compound, system, functional, remark, BE(C 1s) relative to E_vac of the surface prior to adsorption (single-line experimental calibration) [eV]
amorphous SiO2 with 4.1 F per nm², "C atom (bonded to 3 H and N; one of 2 alike) of intact adsorbed 1,3-dimethylimidazol-2-ylidene, coverage 0.69 per nm²", r2SCAN ΔSCF on r2SCAN+rVV10 geometries, "its lab check passed, but had no case like this; one small patch, and a learned potential made the glass; the surface is metastable, as it has a lower form", 292.32
bare anatase TiO2(101), "C atom (bonded to H and 3 F) of intact adsorbed CHF3, coverage 0.86 per nm²", PBEsol ΔSCF on r2SCAN+rVV10 geometries, "its lab check passed, but had no case like this", 297.49
surface-hydroxylated m-ZrO2(-111) (4.5 OH_br/nm²), "C atom (bonded to 2 O and C, and to O of the surface) of intact adsorbed CF3COOH, coverage 0.75 × 10¹⁴ cm⁻²", HSE06 ΔSCF on r2SCAN+rVV10 geometries, "its lab check passed, but had no case like this; at best metastable, as a reacted form is lower; a bond of the surface opens", 294.35
pristine surface of amorphous Al2O3, "C atom (bonded to 2 H, O and C) of intact adsorbed EtOH, coverage 0.90 × 10¹⁴ cm⁻²", HSE06 ΔSCF on r2SCAN+rVV10 geometries, "one small patch, and a learned potential made the glass; at best metastable, as a reacted form is lower", 293.37